Computed values

[PBE+D3(BJ)] TiSSe (P63mc, No. 186) (remark: doubtful): electronic density of states near the Fermi level (within about 0.2 eV) = 0.234 states/eV per atom
[DFT (PBEsol)] Zr-Ga compound ZrGa3 (I4/mmm, No. 139), (100) facet, 5.9 Å thick layer: electronic density of states near the Fermi level (within about 0.2 eV) = 0.677 states/eV per atom